- SrAu2(SO4)4 (space group C2/c): r²SCAN shifted to the HSE06 gap onset of direct absorption at 1 per μm 3.73 eV, theoretical onset above band gap 0.22 eV, onset of direct absorption at 10 per μm 4.10 eV, direct absorption at 589 nm 0.00 per μm, efficiency of an ideal solar cell 0.5 μm thick by direct absorption 0.5 %
- BaGaSbF (space group P4/nmm): r²SCAN+rVV10 quadrupole coupling size (Ga) 8.05 MHz, highest NQR line (Ga) 4.02 MHz, field gradient Vzz (Sb) -15.6 ×10²¹ V/m², field gradient's asymmetry (Sb) 0.00, quadrupole coupling size (Sb) 205 MHz, highest NQR line (Sb) 61.5 MHz
- Nb$_3$W$_5$ (space group Im$\bar{3}$m): r²SCAN interband ε2 (0.5 eV) 44, interband ε2 (0.75 eV) 31, interband ε2 (1 eV) 26, interband ε2 (1.25 eV) 28, interband ε2 (1.5 eV) 28, interband ε2 (2 eV) 20
- lead zirconate titanate 50/50 (Pb$_2$ZrTiO$_6$) (space group P4mm): r²SCAN elastic constant (C11) 252 GPa, elastic constant (C12) 74.5 GPa, elastic constant (C13) 82.5 GPa, elastic constant (C33) 98.3 GPa, elastic constant (C44) 34.6 GPa, elastic constant (C66) 73.9 GPa
- Ba6PdSb2 (space group P-62m): r²SCAN+rVV10 formation energy -0.81 eV/atom
- La3Zn (space group Immm): r²SCAN width of hyperbolic range 0.00 eV, mean interband ε2 from 800 to 2500 nm 43
- Rb2KPuCl6 (space group P21/c): r²SCAN+rVV10 electron density of states mass 21 m_e, effective density of conduction states at 300 K 2.5e+21 per cm³, distance to the next conduction band of its spin 0.00 eV, distance to the conduction bottom of the other spin 1.65 eV, hole density of states mass 24 m_e, effective density of valence states at 300 K 2.9e+21 per cm³
- AlMo4S8 (space group R3m): r²SCAN effective density of valence states at 300 K 2.9e+20 per cm³, distance to the next valence band of its spin 0.03 eV, distance to the valence top of the other spin 0.09 eV
- Na$_3$NbBr$_7$ (space group Cm): r²SCAN+rVV10 theoretical least direct gap 0.57 eV
- Mg$_3$Au$_2$Zn$_4$ (space group C2/m): r²SCAN mean Bader basin volume (Mg) 6.8 Å³, mean Bader basin volume (Au) 30.2 Å³, mean Bader basin volume (Zn) 19.5 Å³
- LaAuGa (space group Imm2): r²SCAN elastic constant (C44) 34.5 GPa, elastic constant (C55) 49.8 GPa, elastic constant (C66) 26.4 GPa
- Sc$_5$RhPt$_2$ (space group Pbam): r²SCAN colour CIELAB (L*) 73, colour CIELAB (a*) 5, colour CIELAB (b*) 6, colour CIELAB (C*) 8
- Ba$_2$RuNbO$_6$ (space group Fm$\bar{3}$m): r²SCAN states at the Fermi level per eV per atom of its element (Ba 5d) 0.037, states at the Fermi level per eV per atom of its element (Ru 4d) 2.42, states at the Fermi level per eV per atom of its element (Nb 4d) 0.070, states at the Fermi level per eV per atom of its element (O 2p) 0.15
- La$_2$GeSi$_2$ (space group C2/m): r²SCAN interband ε2 (0.5 eV) 77, interband ε2 (0.75 eV) 54, interband ε2 (1 eV) 39, interband ε2 (1.25 eV) 29, interband ε2 (1.5 eV) 24, interband ε2 (2 eV) 17
- Sc$_2$PdB$_6$ (space group Pbam): r²SCAN wavelength (dip in reflectance) 660 nm, reflectance (dip in reflectance) 43 %
- Nb2Co2Ga (space group P4/mbm): r²SCAN mean interband ε2 from 800 to 2500 nm 43
- La$_4$YN$_5$ (space group I4): r²SCAN hydrostatic bulk modulus 120 GPa
- Na$_4$Cu(P$_3$O$_9$)$_2$·4H$_2$O (space group P$\bar{1}$): r²SCAN+U electrons per atom (filled shells, O 2p) 5.0, band centre from the valence band top (filled shells, O 2p) -3.05 eV
- Sc$_2$Cu$_2$Zn$_{15}$ (space group R$\bar{3}$m): r²SCAN electrons per atom (filled shells, Sc 3d) 2.3, band centre from the Fermi level (filled shells, Sc 3d) -1.53 eV, electrons per atom (filled shells, Cu 3d) 9.8, band centre from the Fermi level (filled shells, Cu 3d) -3.05 eV, electrons per atom (filled shells, Zn 3d) 10, band centre from the Fermi level (filled shells, Zn 3d) -7.80 eV
- CaCo$_2$Ga$_5$ (space group Immm): r²SCAN states at the Fermi level 0.57 per eV per atom
- K$_2$AtF (space group P4/nmm): r²SCAN+rVV10 electron mass (in the ab plane) 0.32 m_e, electron mass (along c) 0.42 m_e
- NiV$_2$Se$_4$S$_2$ (space group C2/m): r²SCAN+rVV10 colour CIELAB (L*) 70, colour CIELAB (a*) 2, colour CIELAB (b*) -1, colour CIELAB (C*) 2
- AuMo6Se6 (space group C2/m): r²SCAN+rVV10 states at the Fermi level 0.38 per eV per atom
- BaAg$_2$GaTe$_4$ (space group I$\bar{4}$2m): r²SCAN+rVV10 mean interband ε2 from 800 to 2500 nm 5.2